First-principles data

HSE06+D3(BJ)//r²SCAN+rVV10 gives rhenium cluster (n = 4) on a monolayer WS$_{2}$ support (lowest-energy structure found, unreacted with the surface) (remark: the same calculation in r2SCAN+rVV10 missed its lab check; rests on an intact structure that is metastable against reacting with the surface) an average binding energy per atom of the supported cluster, free-atom reference (positive = bound) of 3.73 eV and an E_2 + E_2 − E$_{N}$ (adsorbed clusters, N the total number of atoms) of 4.48 eV.
rev-vdW-DF2 on r²SCAN+rVV10 geometries predicts that the reaction B-O + H2 → B-H + H-O of one molecule with one B-O bond in borosilicate glass with an atomic ratio B:Si = 4:15 (modeled as Si$_{30}$B$_{8}$O$_{72}$) (at one 1.37 Å bond between the attacked B (bonded to 3 O) and the leaving O (bonded to 1 B and 1 Si, bond angle 124°), selected for its low transition state) (remark: not checked against measurements; the glass is a bond-switching model) has a pre-reactive complex energy relative to the separated reactants (free molecule and empty glass) of -0.05 eV.
r²SCAN-D4/SMD//B3LYP-D4 with no outer waters gives the aqueous conversion of [In(CN)(H2O)5]²⁺ (octahedral, singlet, ligand bound by 1 C) to [In(CN)(H2O)6]²⁺ (pentagonal bipyramidal, singlet, ligand bound by 1 C) (balanced by liquid water; ligand, in any protonation state: cyanide) (remark: not checked against measurements) a standard-state Gibbs free energy change (25 °C) of 14.4 kJ mol⁻¹.
r2SCAN meta-GGA gives an O atom (bonded to 1 In and 2 Ga; 3.55 Å from the defect) at interstitial H (charge -1; as a hydroxyl; nearest metals Ga at 2.3 Å, Ga at 2.4 Å, In at 2.7 Å, In at 2.8 Å and In at 3.0 Å) in amorphous indium gallium zinc oxide with an atomic ratio of In:Ga:Zn = 2:3:1 (remark: not checked against measurements; a learned potential made the glass; metals trap two of the electrons, and in HSE06 such forms are almost never as stable as charge +1; includes a lasting rearrangement of the glass; without the cell's charged background, about 0.2 eV higher per unit of positive charge; with the core hole its sign may differ) an O 1s binding energy shift without final-state effects, relative to the O average in the defect-free film of -0.69 eV and a ΔE$_{B}$(O 1s, initial state) with respect to the same site in the defect-free cell of -0.08 eV.
LAK on r²SCAN+rVV10 geometries predicts that Os-doped 2H-WS$_{2}$ (P63/mmc) with 4.17% of W sites substituted (7.7×10²⁰ cm⁻³) (bulk, supercell with neutral dopants, fixed undoped r2SCAN+rVV10 lattice, Wyckoff site symmetry mm2, spin-orbit coupling omitted) (remark: not checked against measurements; one dopant per cell can't show mixed charge states) has a number of free carriers per dopant atom in the host bands of 0.00.
HSE06 on r²SCAN geometries gives an extra Ti atom in amorphous Si3N4 (charge +1, mean over cells) (remark: not checked against measurements; a learned potential made the glass; the guest binds to a flaw of the glass in some cells; a lower path may be missing; charge or spin leaves the guest in some cells) an overall barrier to travel 10 Å from the most stable position of 4.09 eV.
HISS predicts that an O dangling bond (backed by one Si) with added H near the interface of amorphous SiO2 on monolayer MoS2 (z = 0.5 Å into amorphous SiO$_{2}$, with z = 0 at interface 1) (remark: one site in one model; a lower structure may be missing; the same calculation in HSE06 missed its lab check) has a binding energy of H relative to the free atom (positive = bound), Fermi energy at the gap centre of monolayer MoS$_{2}$ of 5.06 eV and an energy released on binding a free H atom, Fermi level at the conduction band minimum of monolayer MoS$_{2}$ of 3.99 eV.
r2SCAN meta-GGA predicts that the 13 non-hydroxyl O atoms (those within 4 Å of the defect) at interstitial H (charge -1; as a hydroxyl; nearest metals In at 2.6 Å, Zn at 2.6 Å, In at 2.6 Å, In at 2.9 Å and Zn at 2.9 Å) in a-In-Zn-O (cation ratio In:Zn = 1:1) (remark: not checked against measurements; a learned potential made the glass; metals trap two of the electrons, and in HSE06 such forms are almost never as stable as charge +1; includes a lasting rearrangement of the glass; without the cell's charged background, about 0.2 eV higher per unit of positive charge) has a mean O 1s binding energy shift in the initial-state approximation, relative to the same atoms without the defect of 0.03 eV.
HSE06 hybrid DFT predicts that interstitial H near the interface of SiO2 on 4H-SiC(11-20) (4.3 Å into the amorphous SiO2 from interface 1, bonded to 1 O at charge +1, bonded to 1 Si at charge -1) (remark: one site in one model; a metastable level; its rebonding leaves an atom further out short of a bond; the H stays a proton, with its electrons on the stack's own atoms; this method missed its lab check; includes rebonding) has a mass-weighted atomic displacement on charge capture or emission, ΔQ (0/-1) of 11.1 amu^½ Å.
RPBE on r²SCAN geometries gives a substitutional Sn impurity at the C site in orthorhombic CMo$_{2}$ (Pbcn) (chemical potentials bounded by the elemental phases or spontaneous vacancy formation, competing compounds not considered) (remark: not checked against measurements) a Sn impurity formation energy in the Mo-rich limit, referenced to bulk Sn of 6.86 eV and a Sn impurity formation energy in the C-rich limit, referenced to bulk Sn of 7.41 eV.
HISS gives F on O's site in amorphous In-Ga-Zn oxide (In:Ga:Zn = 3:1:2) (at an O site originally bonded to Zn at 1.93 Å, Zn at 1.94 Å, In at 2.05 Å) (remark: a learned potential made the glass; not checked against measurements; one site in one model) a Fermi level, counted upwards from the conduction band minimum, at which the ion takes two electrons and parts into a neutral O vacancy and a distant ion (charge +1) of 0.48 eV.
LAK on r²SCAN geometries gives a Zn atom (bonded to 4 O; to 5 O without the defect; 3.19 Å from the defect) at interstitial H (charge -1; as H on metal; nearest metals In at 1.8 Å, In at 1.9 Å, Zn at 2.7 Å, Zn at 3.0 Å and In at 3.2 Å) in amorphous indium gallium zinc oxide with an atomic ratio of In:Ga:Zn = 2:1:1 (remark: such values missed their lab check; a learned potential made the glass; usually not the lowest form at this charge) a ⁶⁷Zn quadrupolar coupling constant C_Q of 30.8 MHz.
r²SCAN+rVV10 predicts that a surface O atom (bonded to H and Ga, and to Ga of the adsorbate; 0.3 Å below the adsorbate-free surface's top heavy atom) beside the adsorbed product of the step O-GaEt2* + O3 → O-GaEt(CH2CH2-OOOH)* (earlier: GaEt3 binds at O-H and loses Et as C2H6) on OH-terminated β-Ga$_{2}$O$_{3}$(010) with 5.8 terminal and 5.8 bridging hydroxyls per nm² (coverage = 0.73/nm2) (remark: the product may have lower forms) has a bond length d(O-H) of 0.97 Å, a bond length d(O-Ga) of 1.91 Å and an oxygen–gallium bond distance to the adsorbate of 1.98 Å.
r²SCAN with semicore states predicts that an O atom (bonded to 3 In and 1 Ga at 1.96 to 2.19 Å) in a-In-Ga-O (cation ratio In:Ga = 2:1) (sample 4, generated by quenching, no defect introduced) (remark: such values missed their lab check; a learned potential made the glass) has a C_Q (e²qQ/h) of ¹⁷O of 1.79 MHz.
r²SCAN+rVV10 on rev-vdW-DF2 geometries predicts that an ordered monolayer of the silanetriol C11H24O3Si (O-H* + R-Si(OH)3 → O-Si(OH)2R* + H2O, R = undec-10-enyl) on 4H-SiC(0001) with one OH on every top-layer Si atom (4.07 molecules/nm², 1 per cell) (remark: not checked against measurements; on the hexagonally stacked one of this polytype's two terraces; the silanes aren't cross-linked) has a ΔE$_{rxn}$ per molecule (vs uncoated surface + gas, negative if favourable) of -1.25 eV.
r²SCAN ΔSCF on HSE06 geometries predicts that a Si atom (bonded to 1 H at 1.70 Å, 3 Si at 2.32 to 2.33 Å and 1 Ge at 2.56 Å; bonded to the added H; 7.7 Å into the Si0.75Ge0.25 from the interface) at interstitial H (charge -1; 8.7 Å into the Si0.75Ge0.25 from the interface) in a stack of SiO$_{2}$/Si$_{0.75}$Ge$_{0.25}$(001) system with the in-plane lattice parameter fixed to that of Si (remark: atoms' shifts narrowly missed their lab check; one small model of the interface; the alloy is an ordered stand-in; the frozen core made Si's shifts 12% too large in test molecules) has a defect-induced shift in the Si 2p binding energy of the same atom of -0.49 eV.
PBEsol on rescaled r²SCAN geometries gives a He interstitial in cubic CoSi$_{2}$ (Fm$\bar{3}$m) (p(He) = 1 bar, compound formation neglected) (remark: not checked against measurements) a base-10 logarithm of the solid solubility of helium at 100 °C in atoms per matrix atom of -32.1, a base-10 logarithm of the solid solubility of helium at 400 °C in atoms per matrix atom of -20.9 and a base-10 logarithm of the solid solubility of helium at 800 °C in atoms per matrix atom of -15.8.
r2SCAN meta-GGA gives a Zn atom (bonded to 3 O; to 4 O without the defect; 2.30 Å from the defect) at interstitial H (charge -1; as a hydroxyl; nearest metals Zn at 2.3 Å, Zn at 2.6 Å, In at 2.7 Å, In at 2.7 Å and In at 3.0 Å) in a-In-Zn-O (cation ratio In:Zn = 5:1) (remark: such values missed their lab check; a learned potential made the glass; it may ionize in a larger cell; metals trap two of the electrons, and in HSE06 such forms are almost never as stable as charge +1; includes a lasting rearrangement of the glass) a ⁶⁷Zn quadrupolar coupling constant C_Q of 23.5 MHz and a η$_{Q}$ of 0.15.
rev-vdW-DF2 gives a 5-atom Re cluster on a free monolayer of MoS2, with one top S in 16 missing (lowest form found, unreacted with the surface) (remark: the same calculation in r2SCAN+rVV10 missed its lab check; rests on an intact structure that is metastable against reacting with the surface) a formation energy per atom with respect to bulk metal of 2.65 eV and an average binding energy per atom of the supported cluster, free-atom reference (positive = bound) of 5.43 eV.
PBEsol on HSE06 geometries gives a substitutional Ta impurity at the Zr site paired with an O interstitial in monoclinic O$_{2}$Zr (charge 0, spin 1/2, about C1 symmetry, nucleus: Zr with 8 O at 2.08 to 2.36 Å, 2.11 Å from the atom with the most spin) (remark: this charge is never the stable one; the isotropic part is numerically unsure by about 3 MHz; the isotropic part lacks core polarization) an isotropic hyperfine parameter a for zirconium-91 of 13.1 MHz.
r2SCAN meta-GGA predicts that an O atom (bonded to 1 In and 2 Zn; 3.44 Å from the defect) at interstitial H (charge -1; as a hydroxyl; nearest metals Ga at 2.6 Å, Ga at 2.7 Å, In at 2.7 Å, In at 2.8 Å and In at 3.2 Å) in amorphous indium gallium zinc oxide with an atomic ratio of In:Ga:Zn = 3:1:1 (remark: such values missed their lab check; a learned potential made the glass; metals trap two of the electrons, and in HSE06 such forms are almost never as stable as charge +1) has a C_Q (e²qQ/h) of ¹⁷O of 5.03 MHz and a η$_{Q}$ of 0.45.
r2SCAN meta-GGA predicts that an In dangling bond (backed by two P and one O) near the interface of HfO2 on In-terminated InP(001) (0.9 Å into the InP from interface 2, the lower cation-terminated (001) face of InP against HfO2, total charge 0, reaction: among the atoms of In• + HF, a step that breaks F-H and forms In-H and Hf-F) (remark: one path at one site in one model; a more direct path may be much lower; an end point may not be fully relaxed; only H's modes are counted; not checked against measurements) has a forward-barrier shift from zero-point motion with hydrogen of -0.163 eV, a zero-point energy correction to the forward activation energy, with deuterium of -0.115 eV, a zero-point correction to the reverse barrier with hydrogen of -0.030 eV, a change in reverse barrier height due to zero-point energy, D case of -0.021 eV, a reaction-energy shift from zero-point motion for ¹H of -0.133 eV and a change in reaction energy due to zero-point energy, deuterated of -0.094 eV.
r²SCAN+rVV10 gives the reaction Ge-Se + HBr → Ge-Br + H-Se of one molecule with one Ge-Se bond in vitreous GeSe$_{2}$ (scission of a representative 2.65 Å bond, with 3 Se around the attacked germanium and 3 Ge around the leaving selenium, whose other bonds lie 97° and 105° from it) (remark: not checked against measurements; a learned potential made the glass) a pre-reactive complex energy relative to the separated reactants (free molecule and empty glass) of 0.06 eV.
optB88-vdW//rev-vdW-DF2 predicts that N$_{2}$H$_{4}$* → 2 NH$_{2}$* on O-precovered Ru(10$\bar{1}$5) (8.9 O/nm²) (1.35 nm² of surface per periodic cell) (remark: not checked against measurements; the layer rearranges into a higher form than its reference, and a lower one may exist; the search may have missed a lower arrangement of the layer) has an energy of reaction with all species adsorbed separately of -1.42 eV.
PBEsol on HSE06 geometries gives a substitutional N impurity at the O site paired with a substitutional Zr impurity at the Hf site in monoclinic HfO$_{2}$ (charge 0, spin 1/2, on the O site with 3 Hf at a mean 2.08 Å, about C1 symmetry, nucleus: O with 3 Hf at 2.05 to 2.13 Å, 2.79 Å from the atom with the most spin) (remark: this charge is never the stable one) an isotropic ¹⁷O HFCC of -5.74 MHz, an anisotropic ¹⁷O hyperfine coupling constant b (A∥ = a + 2b) of -6.57 MHz and a Voronoi spin population of the atom of 0.042 electrons.
ωB97M-V//r²SCAN+rVV10 gives SiHMe3 adsorbed on GaN(0001), with NH2 on three in four of the top Ga atoms and NH3 on the rest (associative (non-dissociative) adsorption at 0.95 nm⁻²) (remark: not checked against measurements; the slab has an unscreened polarization field) a binding energy to the surface (negative if bound) of -0.40 eV.
r²SCAN with half a core hole predicts that an O atom (neighbours Ga at 1.81 Å (which has 4 O), Zn at 1.84 Å (4 O), Zn at 1.95 Å (4 O)) in a-Ga-Zn-O (cation ratio Ga:Zn = 2:1) (pristine, quenched model 5, 1 eV broadening, energies calibrated against the measured ZnO peak) (remark: such values missed their lab check; a learned potential made the glass) has an E$_{onset}$ (O K-edge, σ = 0.25 Mb) of 532.59 eV, an E$_{centroid}$ (O K-edge XAS, 528–548 eV) of 539.17 eV, a X-ray absorption peak energy E$_{p}$ (O K edge, 1st of 3 peaks) of 536.4 eV, a photon energy of O K-edge absorption peak 2 of 3 of 541.0 eV and an O K-edge XAS peak energy E$_{peak}$ (3rd of 3) of 545.3 eV.
rev-vdW-DF2 predicts that the band of the bend of OH bonded to Ga and In (the highest in wavenumber of 4 such; one mode per cell) at the reacting site before the step O-H* + WF6 → O-WF5* + HF on amorphous InGaZnO$_{4}$ with 6.9 OH/nm² (cell covering 1.2 square nanometres) (remark: such values missed their lab check in r2SCAN+rVV10; one small patch, and a learned potential made the glass) has a harm. freq. of 1042 cm⁻¹.
HSE06 hybrid DFT gives F on O's site next to F on O's site in Si2N2O (Cmc21) (charge -1, spin 1/2, about Cs symmetry, nucleus: N with 3 Si at 1.71 to 1.80 Å, 1.8 Å from the atom with the most spin, mean of 2 alike) (remark: this charge is never the stable one) a ¹⁴N principal hyperfine coupling constant (smallest in magnitude) of 17.4 MHz, an intermediate-magnitude principal value of the ¹⁴N hyperfine tensor of 17.5 MHz, a ¹⁴N hyperfine A-tensor eigenvalue with the largest absolute value of 23.9 MHz and a core contribution to A$_{iso}$(¹⁴N) of -1.65 MHz.
optB88-vdW//rev-vdW-DF2 predicts that the reaction MoBr4(g) + 4 SiH3Cl(g) → MoSi2(s) + SiBr4(g) + SiCl4(g) + 6 H2(g) (remark: this method missed its lab check, putting depositions too far uphill) has a ΔE$_{rxn}$ (electronic) of -3.41 eV, a reaction free energy at 200 °C with each gas at 1 bar of -4.50 eV, a reaction free energy at 300 °C with each gas at 1 bar of -4.69 eV and a reaction free energy at 400 °C with each gas at 1 bar of -4.89 eV.
LAK on r²SCAN geometries predicts that ZnO (space group P6_3mc) doped with 5.9×10²⁰ cm⁻³ of P replacing 1.39% of the Zn atoms (ordered neutral dopants, r2SCAN lattice parameters of the pristine host, site symmetry 3m, spin-orbit coupling neglected) (remark: the same calculation in HSE06 missed its lab check) has an optical effective mass of the conduction electrons of 0.524 mₑ and a ħω_p of 2.15 eV.
ωB97X-D3(BJ) gives the gas-phase ligand exchange Cu(P(CH3)3)Cp + Al(CH3)3 → Cu(P(CH3)3)(CH3) + Al(CH3)2Cp a r(Cu–C) for the bond formed in the first product of 1.94 Å, a first-product Mayer bond order for the newly created Cu–C bond of 1.05, a Cu Hirshfeld charge (first product) of 0.18 e, a newly formed Al–C bond distance in product 2 of 2.26 Å, a MBO of the newly formed Al–C bond in product 2 of 1.88 and a Hirshfeld atomic charge of Al in the second reaction product of 0.50 e.